Computed values

| Formula | System | Theory | Remark | Result |
|---|---|---|---|---|
| bare tungsten(110) | reaction Hf(NMe2)4 → Hf(NMe2)3* + NMe2* (Hf(NMe2)4 = tetrakis(dimethylamido)hafnium) at a full inhibitor layer of phenol (bound by phenol → C6H5O* + ½ H2; 2.7 per nm²), 1.48 nm² cell | r2SCAN+rVV10 | - | Bader charge of the reacting W atom at the transition state 0.37 e; Bader charge of the reacting Hf atom at the transition state 2.45 e; Bader charge of the reacting N atom at the transition state -1.17 e |
| bare a-HfO2 | bis(ethylcyclopentadienyl)ruthenium adsorbed, 1.19 nm² cell | rev-vdW-DF2//r2SCAN+rVV10 | this method missed its lab check on desorption; crowded by its periodic images; one patch of a glass that a learned potential made | molecular adsorption energy (negative if bound) -1.23 eV |
| non-crystalline SiO2 with 4.1 surface OH groups per square nanometer | reaction O-H* + CCTBA → O-Co2(CO)6(C6H10·H)* (CCTBA = dicobalt hexacarbonyl tert-butylacetylene) at a full inhibitor layer of (dimethylamino)trimethylsilane (bound by SiMe3(NMe2) + H* → SiC3H9* + C2H7N; 2.8 per nm²), less one molecule per cell,, 1.45 nm² cell, gas at 10 Pa | transition-state theory on optB88-vdW//r2SCAN+rVV10 | not checked against measurements; no saddle was found; one patch of a glass that a learned potential made; the product can fall back, so it assumes a further step that takes 1 s; the products lie above the transition state; the slab has a lower form; with estimated vibrations | log10 of the net rate per site in s⁻¹, ignoring competing reactions (150 °C) -25.3; log10 of the net rate per site in s⁻¹, ignoring competing reactions (250 °C) -23.6; log10 of the net rate per site in s⁻¹, ignoring competing reactions (350 °C) -22.4 |
| bare (100) face of TiN | reaction Mo(cht)(CO)3 → C10H7MoO3* + H* (by C-H scission, on the surface's metal atoms; Mo(cht)(CO)3 = tricarbonyl(cycloheptatriene)molybdenum) at a full inhibitor layer of aniline (bound by aniline → C6H6N* + ½ H2; 4.5 per nm²), 1.78 nm² cell, gas at 10 Pa | transition-state theory on r2SCAN+rVV10 | not checked against measurements; from a constrained structure, not a true saddle; other bonds change too; with estimated vibrations | Arrhenius activation energy of the reaction from the adsorbed state (250 °C) 4.37 eV; log10 of the prefactor of the reaction from the adsorbed state in s⁻¹ (250 °C) 10.8; log10 of the rate constant of the reaction from the adsorbed state in s⁻¹ (250 °C) -31.2; log10 of the reaction probability per collision (250 °C) -45.3 |